Simulation summary

Task: estimate the HSE06 hybrid DFT result for H_{i}⁰ in ZrRhAs (#157) (27-atom cell, from the pure elements) (remark: doubtful: it includes the strain energy of another functional's geometry).
Answer: formation enthalpy 0.54 eV

Task: estimate the HSE06 hybrid DFT result for the SrPtCuAl5 (010) surface (#44) (18.2 Å film).
Answer: DOS near EF (about ±0.2 eV) 0.247 states/eV per atom

Task: estimate the HSE12 result for Co_{Pd} (4-fold site) in YPd3Al2 (#194) (1 in 24).
Answer: DOS near EF (about ±0.4 eV) 0.300 states/eV per atom

Task: estimate the HSE06 hybrid DFT result for a 2D slab of Ni5GeS2 (#139) (1 layer).
Answer: vacuum work function 5.50 eV

Q: What does rVV10 give for a 2D slab of Zr2TiS3Se3 (#8) (1 layer)?
A: The formation energy from the elements is -1.31 eV atom⁻¹.

Q: What does HISS give for a 2D slab of CuF3 (copper(III) fluoride) (#12) (2 layers)?
A: The E_vac − E_CBM is 8.18 eV.

Task: estimate the HSE06 hybrid DFT result for a neutral W vacancy in K2WO3S (C2/m) (28-atom cell, from the pure elements) (remark: doubtful).
Answer: formation enthalpy 3.73 eV

Q: What does HSE06 hybrid DFT give for the (100) surface of La2Pd4P3 (I-4m2) (8.3 Å film) (remark: doubtful: it includes the strain energy of another functional's geometry)?
A: The γ_surf is 1.35 J m-2.

Q: What does HSE06 hybrid DFT give for the (11-20) surface of RaRhF6 (R-3m) (11.4 Å film)?
A: The ionization potential (IP) is 8.66 eV.

Q: What does HSE03 give for the (100) surface of TiAl3N4 (I4/mmm) (4.1 Å film)?
A: The computed band gap is 0.00 eV.

Task: estimate the HSE06 hybrid DFT result for Ge_{Se}⁰ (site 1 of 3) in ordered Sn0.125Ge0.875Se0.375Te0.625 (#6) (32-atom cell).
Answer: computed largest spacing between adjacent energy levels near the Fermi level 0.212 eV and computed energy gap between occupied and unoccupied states 0.000 eV

Q: What does r2SCAN meta-GGA give for Mo_{Zr} (14-fold site) in Zr4In2N (#141) (1 in 16)?
A: The lattice parameter along the a axis is 4.369 Å, the cell length c is 28.33 Å, the average bond length at the dopant site (2 nearest neighbors) is 2.127 Å and the change in average atomic volume is -1.270 %.

Task: estimate the r2SCAN meta-GGA result for the RuRh2 (001) surface (#139) (22.7 Å film).
Answer: computed band gap 0.00 eV

Task: estimate the HSE06 hybrid DFT result for Sb substituting for S in Cu3AsS4 (P-43m) (1 in 16) (remark: doubtful: it includes the strain energy of another functional's geometry).
Answer: substitutional energy 1.77 eV

Task: estimate the DFT (PBEsol) result for the SrIn5 (100) surface (#65) (4.7 Å film).
Answer: vacuum work function 3.68 eV

Q: What does r2SCAN meta-GGA give for the Ti3Zn2O (001) surface (#213) (8.4 Å film)?
A: The DOS near EF (about ±0.2 eV) is 0.773 states/eV per atom.

Task: estimate the DFT (PBEsol) result for the CrMn2Al (110) surface (#123) (8.0 Å film) (remark: doubtful).
Answer: DOS near EF (about ±0.2 eV) 0.877 states/eV per atom, DOS spin polarization near EF -41.32 % and maximum local spin moment 2.121 μB

Q: What does HSE06 hybrid DFT give for the Ba4P2O (110) surface (#64) (16.2 Å film)?
A: The computed band gap is 1.50 eV.

Task: estimate the PET-MAD-S 1.6 (machine-learned potential) result for the La3Ga2Ge4 (001) surface (#12) (8.5 Å film).
Answer: γ_surf 0.58 J m-2

Q: What does r2SCAN meta-GGA give for Al substituting for Zn in ZnO2 (Pa-3) (1 in 16)?
A: The substitutional energy is -1.73 eV.

Task: estimate the N12 result for As_{S} in Y2S2Se (#71) (1 in 14).
Answer: net magnetic moment of the simulation cell (spin only) 0.999 μB and maximum local spin moment 0.274 μB

Q: What does HSE06 hybrid DFT give for the (110) surface of La2PAs (P4/mmm) (12.1 Å film) (remark: doubtful: this k-mesh is coarse for a metal)?
A: The ionization potential (IP) is 3.94 eV.

Q: What does DFT (PBEsol) give for the (110) surface of Pd2ZnIn (Fm-3m) (4.4 Å film)?
A: The DOS near EF (about ±0.2 eV) is 0.454 states/eV per atom.

Task: estimate the rSCAN result for CoNiPtSi3 (#6).
Answer: computed band gap 0.00 eV